Crystal, Space group, Functional, Volume [Å³ per atom]
Ir4YLa, F-43m, SevenNet-0 (machine-learned potential), 19